Computed values

Gd3Y13O24 in P1 / r2SCAN / magnetization M: 0.17 Bohr magnetons per atom
Fe1 Rh9 Ti2 in P4/mmm / r2SCAN / magnetization M: 0.27 Bohr magnetons per atom